Simulation summary

SrMg2Y (space group Fm-3m) was studied in LDA, where its single-crystal elastic constant C44 equals 29.77 GPa, its Poisson's ratio (Voigt–Reuss–Hill average) equals 0.281, its isotropic aggregate VP equals 4.145 km s⁻¹, its speed of sound (shear waves, polycrystal) equals 2.288 km s⁻¹ and its ΘD (elastic) equals 246.7 K. Ca₃BAsO₃ (space group No. 194) was studied in r²SCAN, where its a equals 5.072 Å, its unit-cell parameter c equals 12.12 Å, its theoretical density equals 3.125 g/cm3 and its average nearest-neighbor distance equals 1.966 Å. RbKAuAs (rubidium potassium gold arsenide) (space group No. 11) was studied in PET-OMAD-S (machine-learned potential), where its formation enthalpy equals -0.5 eV/atom. CsRbLi2S2 (space group P4mm) was studied in GGA-PBEsol, where its single-crystal elastic constant C13 equals 15.91 GPa, its single-crystal elastic constant C33 equals 29.39 GPa, its single-crystal elastic constant C44 equals 12.30 GPa, its Poisson's ratio (Voigt–Reuss–Hill average) equals 0.238, its isotropic aggregate VP equals 3.582 km s⁻¹ and its speed of sound (shear waves, polycrystal) equals 2.100 km s⁻¹.